HSE06 predicts that ScInCrF6 (C2) has an enthalpy of formation of -3.13 eV atom⁻¹.
PBEsol predicts that HfTlS2Cl (#11) has a mean atomic volume of 25.5 Å3/atom.
PBEsol predicts that the AlPt5 (110) surface (#12) (10.9 Å thick) has an electron work function of 5.20 eV.
PBEsol predicts that nickel replacing cobalt (Ni_Co) in Co4Zr3Ge4 (#12) (substituted fraction x = 1/12) (remark: doubtful: it relaxed to a cell whose proportions differ from the given one's by over 8%) has a N(E) within ~0.4 eV of EF of 0.716 states/eV per atom.